Formula & Case & Method & Remark & Reaction energy of the ligand uptake step [eV] \\
\hline
(100) face of β-ZrF$_{4}$ & reaction Zr(OH)3* + F* + H2O(g) → Zr(OH)4* + HF(g) at a top Zr atom (originally bonded to 6 F), 1.54 nm² cell & HSE06-D3(BJ)//r²SCAN+rVV10 & not checked against measurements & 0.45 \\
(01$\bar{1}$2) surface of α-AlF$_{3}$ at its hexacoordinate site & reaction Al(CH3)2* + F* + Al(CH3)3(g) → Al(CH3)3* + AlF(CH3)2(g) at a top Al atom (originally bonded to 6 F), 1.92 nm² cell & RPBE//r²SCAN+rVV10 & not checked against measurements & 0.61 \\
ZrO$_{2}$($\bar{1}$11) (monoclinic, fluorinated surface, 18.0 F/nm²) & reaction Zr(OCH3)2* + F* + Si(CH3)3(OCH3)(g) → Zr(OCH3)3* + SiF(CH3)3(g) at a top Zr atom (originally bonded to 6 F; already out on the surface, 6.4 Å from its lattice site), in a rebuilt form of the surface, 1.33 nm² cell & RPBE//r²SCAN+rVV10 & not checked against measurements; includes a rearrangement of the surface; the surface has many rebuilt forms, and lower ones may exist; the surface is metastable, as it has a lower form & -0.11 \\